Simulation summary

Compound & Space group & Case & Theory & Remark & Change in fault energy per 1% of sites, estimated for a dilute random solid solution [mJ/m²] \\
\hline
cubic Cu (copper) & Fm-3m & Ti_Cu at the (111) CTB & DFT (r2SCAN) & this method missed its lab check & 0.6 \\